Simulation summary

We ran PBEsol, with the gap widened to HSE06's on Th2CO2 in P-3m1 (carriers: both) and found that its electronic part of the relative permittivity after widening the bandgap to that of HSE06 is 7.6 and its static permittivity ε<sub>s</sub> (HSE06-corrected band gap) is 54.2.
When Zn4GeO6 in P3 (carriers: electrons) is calculated with PBEsol, with the gap widened to HSE06's, the electronic part of the relative permittivity after widening the bandgap to that of HSE06 is 3.3 and the static permittivity ε<sub>s</sub> (HSE06-corrected band gap) is 9.0.
When ZnBe<sub>3</sub>Te<sub>4</sub> in I-42m, #121 (carriers: holes) is calculated with PBEsol, with the gap widened to HSE06's, the electronic part of the relative permittivity after widening the bandgap to that of HSE06 is 7.0 and the static permittivity ε<sub>s</sub> (HSE06-corrected band gap) is 8.6.